DFT results

1. Li2HgSiSe4 (space group Fmm2): r²SCAN mean atomic volume 24 Å³/atom
2. Cu2AlBS4 (space group C2): GGA-PBEsol median energy of optical transitions 5.486 eV
3. WNi5Al4 (space group P4/mmm), -3% biaxial strain parallel to (001): r2SCAN+SOC mean density of states in a window of roughly ±0.2 eV centred on EF 0.557 states/eV per atom
4. La2Pt4InPb3 (space group P-4m2): GGA-PBEsol (remark: doubtful) optical reflectivity at a wavelength of 589 nm 50.47 %, 589 nm extinction coefficient 2.721
5. MoIr3Si5 (space group P3m1): mBEEF mean atomic volume 15 Å³/atom
6. MoRh6Sn (space group P4/mmm), +1% biaxial strain in the (001) plane: MGGAC calculated VBM–CBM gap 0.0 eV
7. V2CrFe (space group Fm-3m), +4.5% shear strain between [110] and [001]: BEEF-vdW mean density of states in a window of roughly ±0.2 eV centred on EF 0.503 states/eV per atom, mean Fermi velocity ⟨vF⟩ 2.585 10⁵ m/s, strain energy per atom 6.004 meV per atom, shear stress σs 3.640 GPa
8. InGaO3 (space group Cmc21), +2% biaxial strain parallel to (010): MN15-L calculated VBM–CBM gap 2.2 eV [observed: unstrained InGaO3 (β-Ga2O3 type, C2/m): band gap = 3.3 eV (approximate)]